| Formula | System | Functional | Remark | Result |
|---|---|---|---|---|
| Y dopant on the Hf site at the 180° (010) domain wall in orthorhombic Pca2_1 Hf<sub>0.5</sub>Zr<sub>0.5</sub>O<sub>2</sub> | with the tetragonal pattern reversed and the polar layers in register, which is locally Pbca, cations ordered in planes that alternate along c, charge -1, defect at (0, 0, 0) of the non-polar parent's cell, one defect per 53 Å² of wall, wall moving with oxygen crossing the cation plane | r2SCAN on r2SCAN+rVV10 geometries | not checked against measurements; uncorrected for its images' field, which can attract the wall | barrier for the wall to step through the defect (easier direction) 0.879 eV; barrier for the wall to step through the defect (harder direction) 0.913 eV; highest overall climb for the wall to pass the defect (easier direction) 0.879 eV; highest overall climb for the wall to pass the defect (harder direction) 0.913 eV |
| Ca in place of Ba at the 180° domain wall on (100) in tetragonal BaTiO3 | with a and b clamped to SrTiO3, charge 0, defect at (0, 0, 0) of the non-polar parent's cell, one defect per 65 Å² of wall, wall moving held flat | HSE06 on r2SCAN+rVV10 geometries | not checked against measurements; the defect partly reverses its neighbours; may not be converged with the cell's length | barrier for the wall to step through the defect (easier direction) 0.340 eV; barrier for the wall to step through the defect (harder direction) 0.524 eV; highest overall climb for the wall to pass the defect (easier direction) 0.524 eV; highest overall climb for the wall to pass the defect (harder direction) 0.524 eV |
| Sn in place of Nb at the 180° domain wall on (11-20) in R3c LiNbO3 | the Y wall, charge -1, defect at (0, 0, 0) of the non-polar parent's rhombohedral cell, one defect per 82 Å² of wall | HSE06 on r2SCAN+rVV10 geometries | not checked against measurements; uncorrected for its images' field, which can attract the wall | barrier for the wall to step through the defect (easier direction) 0.112 eV; barrier for the wall to step through the defect (harder direction) 0.114 eV; highest overall climb for the wall to pass the defect (easier direction) 0.363 eV; highest overall climb for the wall to pass the defect (harder direction) 0.364 eV |
| Al replacing Zn at the 180° (10-10) DW in wurtzite-phase ZnO | the zigzag inversion boundary IDB*, charge +1, one defect per 101 Å² of wall, wall moving held flat | r2SCAN on r2SCAN+rVV10 geometries | not checked against measurements; uncorrected for its images' field, which can attract the wall | barrier for the wall to step through the defect (easier direction) 1.445 eV; barrier for the wall to step through the defect (harder direction) 1.597 eV; highest overall climb for the wall to pass the defect (easier direction) 1.597 eV; highest overall climb for the wall to pass the defect (harder direction) 1.599 eV |
| Sm in place of Hf at the 180° domain wall on (010) in polar orthorhombic (Pca21) Hf0.5Zr0.5O2 | with the tetragonal pattern reversed and the polar layers in register, which is locally Pbca, cations ordered in planes that alternate along c, charge -1, defect at (0, 0, 0) of the non-polar parent's cell, one defect per 53 Å² of wall, wall moving with oxygen crossing the cation plane | r2SCAN+rVV10 | not checked against measurements; uncorrected for its images' field, which can attract the wall | barrier for the wall to step through the defect (easier direction) 0.788 eV; barrier for the wall to step through the defect (harder direction) 0.853 eV; highest overall climb for the wall to pass the defect (easier direction) 0.825 eV; highest overall climb for the wall to pass the defect (harder direction) 0.882 eV |
| Ca in place of Al at the 180° domain wall on (11-20) in wurtzite AlN | the armchair inversion boundary, charge -1, one defect per 107 Å² of wall, wall moving held flat | r2SCAN+rVV10 | not checked against measurements; uncorrected for its images' field, which can attract the wall | barrier for the wall to step through the defect (easier direction) 1.848 eV; barrier for the wall to step through the defect (harder direction) 1.848 eV; highest overall climb for the wall to pass the defect (easier direction) 2.199 eV; highest overall climb for the wall to pass the defect (harder direction) 2.199 eV |
| H⁺ attached to O at the 180° (010) DW in polar o-phase ZrO<sub>2</sub> (Pca2_1) | with the tetragonal pattern kept and the polar layers in register, charge +1, defect at (0.25, 0.25, 0.25) of the non-polar parent's cell, 4-fold O site, one defect per 54 Å² of wall, wall moving with oxygen staying in its cation tetrahedron | PBEsol on r2SCAN+rVV10 geometries | not checked against measurements; the proton changes its anion as the wall passes; a lower form on the path isn't counted; a well on the path isn't counted; uncorrected for its images' field, which can attract the wall; the defect changes its form as the wall passes | barrier for the wall to step through the defect (easier direction) 0.654 eV; barrier for the wall to step through the defect (harder direction) 0.657 eV |
| S replacing N at the 180° (11-20) DW in wurtzite-phase AlN | the armchair inversion boundary, charge +1, one defect per 107 Å² of wall, wall moving held flat | r2SCAN+rVV10 | not checked against measurements; uncorrected for its images' field, which can attract the wall | barrier for the wall to step through the defect (easier direction) 2.015 eV; barrier for the wall to step through the defect (harder direction) 2.015 eV; highest overall climb for the wall to pass the defect (easier direction) 2.338 eV; highest overall climb for the wall to pass the defect (harder direction) 2.338 eV |
| Mn dopant on the Hf site at the 180° (010) domain wall in orthorhombic Pca2_1 Hf<sub>0.5</sub>Zr<sub>0.5</sub>O<sub>2</sub> | with the tetragonal pattern reversed and the polar layers in register, which is locally Pbca, cations ordered in planes that alternate along c, charge 0, defect at (0, 0, 0) of the non-polar parent's cell, one defect per 53 Å² of wall, wall moving with oxygen crossing the cation plane | LDA on r2SCAN+rVV10 geometries | not checked against measurements | barrier for the wall to step through the defect (easier direction) 0.655 eV; barrier for the wall to step through the defect (harder direction) 0.861 eV; highest overall climb for the wall to pass the defect (easier direction) 0.966 eV; highest overall climb for the wall to pass the defect (harder direction) 0.968 eV; barrier for the same area of wall without the defect 0.766 eV |
| Zr_Hf defect at the head-to-tail 90° (011) domain wall in Pca21 HfO<sub>2</sub> | a twin that exchanges b and c, by the operation (a,c,b), charge 0, defect at (0, 0, 0) of the non-polar parent's cell, one defect per 74 Å² of wall, wall moving with oxygen staying in its cation tetrahedron | PBEsol on r2SCAN+rVV10 geometries | not checked against measurements | barrier for the wall to step through the defect (easier direction) 0.071 eV; barrier for the wall to step through the defect (harder direction) 0.084 eV; highest overall climb for the wall to pass the defect (easier direction) 0.086 eV; highest overall climb for the wall to pass the defect (harder direction) 0.087 eV; barrier for the same area of wall without the defect 0.079 eV |
| Sc-for-Al and O-for-N co-substitution pair at the (10-10) 180° domain wall of wurtzite-structure AlN | the zigzag inversion boundary IDB*, charge +1, defect at (0.333, 0.667, 0) and (0.333, 0.667, -0.5) of the non-polar parent's cell, one defect per 93 Å² of wall, wall moving held flat | r2SCAN+rVV10 | not checked against measurements; uncorrected for its images' field, which can attract the wall | barrier for the wall to step through the defect (easier direction) 3.248 eV; barrier for the wall to step through the defect (harder direction) 3.434 eV; highest overall climb for the wall to pass the defect (easier direction) 3.434 eV; highest overall climb for the wall to pass the defect (harder direction) 3.451 eV |
| Zr dopant on the Hf site at the 180° (010) domain wall in orthorhombic Pca2_1 Hf<sub>0.5</sub>Zr<sub>0.5</sub>O<sub>2</sub> | with the tetragonal pattern kept and the polar layers in register, cations ordered in planes that alternate along c, at -2% biaxial strain across the polar axis, charge 0, defect at (0, 0, 0) of the non-polar parent's cell, one defect per 53 Å² of wall, wall moving with oxygen staying in its cation tetrahedron | LDA on r2SCAN+rVV10 geometries | not checked against measurements; corrected for a drift in the clean cell's energy | barrier for the wall to step through the defect (easier direction) 0.203 eV; barrier for the wall to step through the defect (harder direction) 0.257 eV; highest overall climb for the wall to pass the defect (easier direction) 0.284 eV; highest overall climb for the wall to pass the defect (harder direction) 0.304 eV |